Crystal  Symmetry  Case  Theory  Relative volume change [%]
Ag3Au3Sb2  R3m  at 4 GPa  DFT (PBEsol)  -3.234